Calculated properties

[r2SCAN] AgHg2AlS4 [I-42m]: highest linear electro-optical (Pockels) coefficient = 13.0 pm/V, largest EO figure of merit n³r = 237 pm/V, largest n³r divided by the dielectric constant along the field = 14.1 pm/V
[r2SCAN] Ca₃C₃Se [P6̄m2, no. 187]: highest linear electro-optical (Pockels) coefficient = 1.46 pm/V, largest EO figure of merit n³r = 14.5 pm/V, largest n³r divided by the dielectric constant along the field = 1.17 pm/V
[r2SCAN] MgZn₂S₃ [Cmc2₁, no. 36]: highest linear electro-optical (Pockels) coefficient = 1.05 pm/V, largest EO figure of merit n³r = 11.1 pm/V, largest n³r divided by the dielectric constant along the field = 1.39 pm/V
[r2SCAN] ordered Sn₀.₂₅Ge₀.₂₅Si₀.₅ [I4̄2d, no. 122]: highest linear electro-optical (Pockels) coefficient = 0.23 pm/V, largest EO figure of merit n³r = 12.4 pm/V, largest n³r divided by the dielectric constant along the field = 0.87 pm/V
[r2SCAN] NaZn(CO₃)(OH) [Pc, no. 7]: highest linear electro-optical (Pockels) coefficient = 3.36 pm/V, largest EO figure of merit n³r = 14.3 pm/V, largest n³r divided by the dielectric constant along the field = 1.88 pm/V
[r2SCAN] Sr₂MgGe₂O₇ melilite: highest linear electro-optical (Pockels) coefficient = 0.35 pm/V, largest EO figure of merit n³r = 1.74 pm/V, largest n³r divided by the dielectric constant along the field = 0.19 pm/V
[r2SCAN] Cd₃BeO₄ [Pmn2₁, no. 31]: highest linear electro-optical (Pockels) coefficient = 3.95 pm/V, largest EO figure of merit n³r = 43.5 pm/V, largest n³r divided by the dielectric constant along the field = 4.03 pm/V
[r2SCAN] praseodymium metaphosphate [C222₁, no. 20]: highest linear electro-optical (Pockels) coefficient = 1.04 pm/V, largest EO figure of merit n³r = 4.60 pm/V, largest n³r divided by the dielectric constant along the field = 0.66 pm/V